First-principles data

Formula  Symmetry  Case  measured  Theory  Result
trigonal ordered Ga₀.₅Al₀.₅Sb  #156  -  -  GW (G₀W₀@LDA)  theoretical band-gap energy 0.7 eV
diamond (C)  -  pressure: 2 GPa  C (diamond, Fd-3m) at ambient pressure: static permittivity = 5.87 (300 K, type I, at 1 kHz)  GGA-PBEsol  static dielectric constant κ 6
rhombohedral InGaO₃  #155  -  -  GGA-PBEsol  bulk modulus K 190 GPa
trigonal ordered ZnS₀.₅Se₀.₅  #156  -  -  GGA-PBE  lattice parameter along the a axis 3.949 Å; c-axis lattice parameter 12.94 Å; ρ_calc 4.597 g/cm3; mean NN distance 2.398 Å; minimum nearest-neighbour distance for Zn 2.354 Å